Calculated properties

formula, space group, functional, γ_surf [J m-2]
(110)-oriented ZnSc4 surface, I4/mmm, r²SCAN, 1.24
(11-23)-oriented Mg15Sr2Li2 surface, R-3m, r²SCAN, 0.73
(30-1)-oriented Y3PrS6 surface, P2_1/m, r2SCAN+rVV10, 0.77
(111)-oriented Ag2Pd6S surface, Fm-3m, r²SCAN, 1.22